When neutral hydrogen at an interstitial site in rhombohedral Ti4MoC4N (R-3m, #166) (supercell of 40 atoms) is calculated with DFT-PBEsol, the electronic density of states near the Fermi level (within about 0.4 eV) is 0.292 states/eV per atom.
We ran DFT-HSE06 on a ruthenium substitutional on iron in monoclinic Y2Fe2CSn2 (C2/m, #12) (1 out of 8) and found that its electronic density of states near the Fermi level (within about 0.4 eV) is 0.384 states/eV per atom.
When a neutral missing germanium atom in monoclinic SrAg4Ge2 (P2/m, #10) (supercell of 28 atoms) is calculated with DFT-r2SCAN, the electronic density of states near the Fermi level (within about 0.4 eV) is 0.330 states/eV per atom.
We ran DFT (LDA) on a neutral H interstitial in UCo2Si2 (Fmmm) (30-atom cell) and found that its electronic density of states near the Fermi level (within about 0.4 eV) is 1.714 states/eV per atom, its DOS spin polarization near EF is 5.08 %, its net spin magnetisation per cell is 4.98 Bohr magnetons and its maximum atom-resolved spin moment is 1.208 Bohr magnetons.
When a neutral La vacancy (next to 16 Al) in La2AgAl7 (P4mm) (40-atom cell) is calculated with vdW-DF-cx, the electronic density of states near the Fermi level (within about 0.4 eV) is 0.345 states/eV per atom.
We ran BEEF-vdW on a neutral In-on-Zn antisite in Rh2ZnIn5 (P42/m) (32-atom cell) and found that its electronic density of states near the Fermi level (within about 0.4 eV) is 0.335 states/eV per atom.
When a zinc substitutional on copper in cubic Cu3SbS4 (P-43m, #215) (1 out of 12) is calculated with DFT-PBEsol, the electronic density of states near the Fermi level (within about 0.4 eV) is 0.331 states/eV per atom.
When an arsenic substitutional on iridium in tetragonal VIr (1 out of 16) is calculated with DFT-PBEsol, the electronic density of states near the Fermi level (within about 0.4 eV) is 0.976 states/eV per atom.